| Formula | Symmetry | System | Theory | Remark | Result | measured |
|---|---|---|---|---|---|---|
| Al2CuAgS4(001) | I-42m | Ag (out of AgCu) termination above 2 S, from the bulk band edges | HSE06 | - | electron affinity χ 2.50 eV | - |
| Rb2Cd(SeO3)2 | R-3m | interstitial Cd | r2SCAN with HSE06 band edges | further charges may be stable | E(2+/0) - E_VBM 2.73 eV; E_CBM - E(2+/0) 2.72 eV | - |
| AgKF4(001) | I4/mcm | a half-occupied layer of Ag termination above 2 F | r²SCAN | - | vertical relaxation of surface silver (negative towards the centre of the slab) -1.17 Å | - |
| wurtzite GaAs | P63mc | - | r²SCAN | - | calculated Eg 0.97 eV | GaAs (sphalerite, F-43m): band gap = 1.42 eV (298 K) |
| ZrHfCa2O6 | P21/c | Al-for-Hf substitution | r2SCAN with HSE06 band edges | further charges may be stable | zero-phonon line for electron capture in charge state 0 4.67 eV; relaxation energy for electron capture in charge state 0 1.33 eV; ⟨ħω⟩ (e⁻ capture, initial q = 0) 59 meV; lower bound on the Huang–Rhys factor S for electron capture in charge state 0 22.6; classical electron capture barrier for charge state 0 2.08 eV; Eem (radiative e⁻ capture, initial charge 0) 3.34 eV | - |
| Sr2BiGeS5 | Cmc21 | (010) surface, ending in S over S | r2SCAN+rVV10 | - | surface formation energy 0.62 J/m² | - |
| 4H-SiC | P63mc | complex formed by a Ti-for-Si substitution and interstitial N | HSE06 | Ti_Si–N_i can rearrange into a lower defect; shallow levels aren't counted | most positive stable charge state 2 e; lowest stable charge state -1 e | - |
| MgO | - | complex formed by a vacancy on the Mg sublattice and a vacancy on the O sublattice | PBE0 | - | E(1+/0) - E_VBM 0.84 eV; E(0/1-) - E_VBM 4.19 eV; E(1-/2-) - E_VBM 5.39 eV | - |
| Ta3N5 | Cmcm | P on Ta's site, site 8f at 0 0.13 0.56 | DD-RSH-CAM | - | E(4+/3+) - E_VBM 1.09 eV; E_CBM - E(4+/3+) 1.27 eV | - |
| Mo2Cu3Ga8 | I-43d | (110) surface, ending in CuGa2 over Cu2Ga2 and, on the other side, ending in Ga over Mo | r²SCAN | - | average surface energy of the two slab faces 1.53 J/m²; mean surface stress (fxx + fyy)/2 (tension positive) 1.2 N/m | - |
| CsTi2Cl7 | P21/m | (10-1) surface, ending in Cl over 2 Cl, from the bulk band edges | HSE06 | - | ionization energy 6.71 eV | - |
| BiTeI | P21/m | vacancy on the Te sublattice, in equilibrium with the phases into which the crystal would decompose | r2SCAN+rVV10 with HSE06 band edges | further charges may be stable | midgap formation energy 1.16 eV | - |